- intermediate of the gas-phase ligand exchange AlH(CH3)2 + Al(N(CH3)2)3 → Al(N(CH3)2)(CH3)2 + AlH(N(CH3)2)2, in the singlet state, with the new bonds and those yet to be cleaved: ωB97X-D3(BJ) Al-H distance (bond that the reaction forms) 1.73 Å, Al-H Mayer bond order (bond that the reaction forms) 0.51
- the gas-phase ligand exchange AlH(CH3)2 + SiH4 → AlH2(CH3) + SiH3CH3: ωB97X-D3(BJ) Al-H distance (new bond in the first product) 1.59 Å, Al-H Mayer bond order (new bond in the first product) 0.95, Hirshfeld charge on the Al in the first product 0.52 e, Si-C distance (new bond in the second product) 1.87 Å, Si-C Mayer bond order (new bond in the second product) 1.10, Hirshfeld charge on the Si in the second product 0.31 e